formula & system & theory & remark & quadrupole coupling constant C_Q of ¹¹⁵In [MHz] \\
\hline
a-InGaZnO$_{4}$ model prepared by cooling at 270 K/ps & In atom (bonded to 6 O; 3.90 Å from the defect) at an O vacancy holding one H (charge -1; as H on metal; the missing O was bonded to 1 In, 1 Ga and 2 Zn; nearest metals Zn at 1.7 Å, Zn at 1.8 Å, Ga at 1.8 Å, In at 2.6 Å and Zn at 3.3 Å) & LAK on r2SCAN geometries & such values missed their lab check, which had only other elements; a learned potential made the glass; it may ionize in a larger cell; metals trap two of the electrons, and in HSE06 such forms are almost never as stable as charge +1 & -148 \\